Simulation summary

r2SCAN run on β1-Ni3Si, P = 10 GPa finished: volume = 10.0 A^3/atom
PET-OMat-S (machine-learned potential) run on CsKAu2 (space group P4/mmm) finished: volume = 36.6 A^3/atom